thermal ALD of Mo on Mo(110) from MoHCp(CO)3, then O2, then H2, doses: 10 Pa for 2 s then 100 Pa for 10 s then 100 Pa for 10 s, with 5 s purges
functional: a mean-field microkinetic model on optB88-vdW//rev-vdW-DF2 (worse than guessing on published processes)
remark: this model missed its lab check; the model has no sink for the precursor's carbon, so any that stays limits growth; saturation is unsure, as dense layers rebuild the surface; self-limited growth, with solid MoO2 favoured
net number of Mo atoms deposited per unit area per cycle at 300 °C: 5.5 atoms/nm²